L10 AuCu in P4/mmm by TPSS → electronic DOS in a window of about ±0.2 eV centered on the Fermi energy 0.286 states/eV per atom, average Fermi velocity 9.550 10⁵ m/s
AlAsGaN in P3m1 by HSE06 → electronic DOS in a window of about ±0.2 eV centered on the Fermi energy 0.083 states/eV per atom
InMgNiRh in Pmmm by WC (remark: doubtful: it includes the strain energy of another functional's geometry) → excess enthalpy over a mechanical mixture of P4/mmm RhNiMg2 and P4/mmm RhNiIn2 -85.70 meV atom⁻¹
GaMgPd4Zn2 in P4/mmm by WC → electronic DOS in a window of about ±0.2 eV centered on the Fermi energy 0.297 states/eV per atom
AgCa6Cu3Mg2 in I4mm by r2SCAN → ΔEf -0.1 eV atom⁻¹
Cl6NaRb2Tl in R-3 by r2SCAN → computed energy gap 2.5 eV
BPt2 in P63/mmc by OFR2 → electronic DOS in a window of about ±0.2 eV centered on the Fermi energy 0.568 states/eV per atom
Hg2Mg3S2Te3 in R3m by PET-OMat-S (machine-learned potential) → second-order elastic constant C44 9.72 GPa, Poisson's ratio (Voigt–Reuss–Hill average) 0.356, polycrystalline longitudinal sound velocity 3.327 km s⁻¹, transverse elastic wave velocity in the polycrystal 1.571 km s⁻¹, Debye characteristic temperature from elastic data 167.7 K
B2CuHf2 in Cmmm by PET-OMAD-S (machine-learned potential) (remark: without LO-TO splitting) → highest Γ-point phonon frequency 771 cm-1
C4La4OS3 in Cm by MACE-MPA-0+D3(BJ) (machine-learned potential) → volume 21 Å³/atom
MgLaNi2P2 in P-3m1, -1% biaxial strain in the (11-20) plane by LAK → electronic DOS in a window of about ±0.2 eV centered on the Fermi energy 0.456 states/eV per atom
ordered Mg0.2Cd0.2Hg0.6S in R3m by BLYP → volume 28 Å³/atom
Al2BiO8Sb in Cmmm by LDA → harmonic average of the effective mass of holes over crystal directions 1.267 m_e
C4PbSi4Sn in P3m1, in the GeSi4C4Sn lattice by r2SCAN-L → electronic DOS in a window of about ±0.2 eV centered on the Fermi energy 0.341 states/eV per atom
B11 TiAg in P4/nmm, +2.4% uniaxial strain along [110] by HISS → computed energy gap 0.0 eV
Nb2RuTaW2 in Cmmm by HSE06 → volume 16 Å³/atom
MgSnTe2 in R-3m, at a pressure of 2 GPa by PBEsol → volume 28 Å³/atom
NaLiBe2Sb2 in P-3m1, +3.6% uniaxial strain along [11-20] by PET-OMAD-S (machine-learned potential) → total energy per atom referenced to zero strain 6.038 meV atom⁻¹, uniaxial stress σ (positive in tension) 2.609 GPa
Co2Ge2Ni in R3m, +1.6% [11-20] uniaxial strain, lateral dimensions fixed by r2SCAN (remark: without LO-TO splitting) → highest Γ-point phonon frequency 274 cm-1
L12 Pt3Zr by HSE06 (remark: without LO-TO splitting) → highest Γ-point phonon frequency 172 cm-1
rubidium tellurite (Rb2TeO3) in P321, in the Cs2TeO3 lattice by r2SCAN+D3(BJ) (remark: without LO-TO splitting) → highest Γ-point phonon frequency 752 cm-1
SrCuH4 in I4/mcm by TASK → electronic DOS in a window of about ±0.4 eV centered on the Fermi energy 0.335 states/eV per atom
AsIn3PSb in C2221 by PBEsol (remark: without LO-TO splitting) → highest Γ-point phonon frequency 309 cm-1
molybdenum dinitride (MoN2) in P63/mmc by r2SCAN (remark: without LO-TO splitting) → highest Γ-point phonon frequency 1128 cm-1
ordered Cs0.5Na0.5ZnSb in P-3m1 by vdW-DF3-opt2 → computed energy gap 0.4 eV
CrNb7 in Cmmm by MS1 → volume 17 Å³/atom
strontium magnesium fluoride (SrMgF4) in I41/a by HISS (remark: without LO-TO splitting) → highest Γ-point phonon frequency 523 cm-1
ordered In0.4Ga0.2Al0.4N in I-4m2 by OFR2 → computed energy gap 1.0 eV
B6MoTi2 in P6/mmm by HSE06 (remark: doubtful: it includes the strain energy of another functional's geometry) → ΔEf -0.9 eV atom⁻¹
F5Fr2Zn in P4/mmm, +2% axial strain in the [110] direction by HSE06 → lowest optical phonon frequency at Γ (imaginary shown as negative) 38.79 cm-1
Ca2CoLa4Ni3 in Cm by PBEsol → lowest optical phonon frequency at Γ (imaginary shown as negative) 54.07 cm-1
titanium monoselenide (TiSe) in P63/mmc by HISS → electronic DOS in a window of about ±0.4 eV centered on the Fermi energy 0.373 states/eV per atom